Simulation summary

NbMo₃S₂Se₆ [Cm], neutral Se(Mo) defect (site 1 of 3), 24-atom cell, from the pure elements
functional: r2SCAN+D3(BJ)
defect formation energy: 5.40 eV

SrPd6Si4 [P-6m2], neutral Si-on-Pd antisite (11-fold site), 33-atom cell, from the pure elements
functional: HSE
remark: doubtful: it includes the strain energy of another functional's geometry
defect formation energy: 2.70 eV

Ba2Pt6GaGe [R-3m], neutral Pt vacancy, 30-atom cell, from the pure elements
functional: r2SCAN+D3(BJ)-ATM
defect formation energy: 1.11 eV

HfTa2C2 [Immm], neutral Ta-on-Hf antisite, 35-atom cell, from the pure elements
functional: HSE
remark: doubtful: it includes the strain energy of another functional's geometry
defect formation energy: 0.71 eV

Mn₃CuAl₄ [P4/mmm], neutral Mn(Cu) defect, 32-atom cell, from the pure elements
functional: r2SCAN+rVV10
remark: doubtful: it includes the strain energy of another functional's geometry
defect formation energy: 0.28 eV

CaAlB₃O₇ [Cmme], neutral V(O) defect (site 2 of 3), 48-atom cell, from the pure elements
functional: MACE-MPA-0 (machine-learned potential)
defect formation energy: 6.44 eV

Sr2ZrSnO6 [C2/m], neutral Sr vacancy, 30-atom cell, from the pure elements
functional: r²SCAN
defect formation energy: 9.89 eV

Sr₃Ir₄Sn₄ [I4̄2m], neutral Hᵢ defect, 33-atom cell, from the pure elements
functional: GGA-PBEsol
defect formation energy: -0.19 eV

Co4AsSb3 [Pmm2], neutral Sb vacancy (site 3 of 3), 32-atom cell, from the pure elements
functional: GGA-PBEsol
defect formation energy: 3.01 eV

KBaTa2O6 [Fm-3m], neutral Ta vacancy, 30-atom cell, from the pure elements
functional: SG4
remark: doubtful: it includes the strain energy of another functional's geometry
defect formation energy: 9.25 eV

MgZrSi₂O₇ [C2], neutral Cuᵢ defect, 33-atom cell, from the pure elements
functional: MS2
remark: doubtful: it includes the strain energy of another functional's geometry
defect formation energy: 4.54 eV

Ni₄AuIn [F4̄3m], neutral V(In) defect, 24-atom cell, from the pure elements
functional: PET-OMat-S (machine-learned potential)
remark: not the ground state
defect formation energy: 2.23 eV

In₆GaTe₄Se₃ [Cm], neutral V(In) defect (site 3 of 6), 42-atom cell, from the pure elements
functional: MS-PBEl
remark: doubtful: it includes the strain energy of another functional's geometry
defect formation energy: 0.04 eV

CdHgSe₂ [I4̄2d], neutral Cdᵢ defect, 32-atom cell, from the pure elements
functional: HSE
remark: doubtful: it includes the strain energy of another functional's geometry
defect formation energy: 1.37 eV

Y₃Zn [P4/mmm], neutral Oᵢ defect, 32-atom cell, Y-rich
functional: HSE
remark: doubtful: it includes the strain energy of another functional's geometry
defect formation energy: -5.85 eV

ScHfGa₆ [P4/mmm], neutral Sc(Ga) defect (next to 8 Ga and 4 Hf), 32-atom cell, from the pure elements
functional: r²SCAN
remark: doubtful
defect formation energy: -0.33 eV

YGeBi [Cmcm], neutral Y(Bi) defect, 30-atom cell, from the pure elements
functional: TM
remark: doubtful: it includes the strain energy of another functional's geometry
defect formation energy: 0.05 eV

Zr₂N₂O [I4/mmm], neutral Zrᵢ defect, 25-atom cell, from the pure elements
functional: MACE-MPA-0 (machine-learned potential)
defect formation energy: 0.37 eV

CrTiHfN₃ [P3m1], neutral V(Ti) defect, 24-atom cell, from the pure elements
functional: GGA-PBEsol
remark: not the ground state
defect formation energy: 3.43 eV

Pd2Si [P4/nmm], neutral Pd-on-Si antisite, 24-atom cell, Si-rich
functional: PET-OMat-S (machine-learned potential)
defect formation energy: 3.24 eV

Pd2AgB [R3m], neutral Pd vacancy (site 2 of 2), 28-atom cell, from the pure elements
functional: r²SCAN
defect formation energy: 1.90 eV

Sn4As3S [Cmmm], neutral S-on-Sn antisite (next to 5 As and 1 S), 32-atom cell, from the pure elements
functional: AM05
remark: doubtful: it includes the strain energy of another functional's geometry
defect formation energy: 0.91 eV

ScAuGa [P63/mmc], neutral Au-on-Ga antisite, 36-atom cell, from the pure elements
functional: BEEF-vdW
remark: doubtful: it includes the strain energy of another functional's geometry
defect formation energy: 0.31 eV

La₂Au₄GaSi₃ [P4̄m2], neutral La(Au) defect (site 1 of 3), 30-atom cell, from the pure elements
functional: HSE
remark: doubtful: it includes the strain energy of another functional's geometry
defect formation energy: 1.67 eV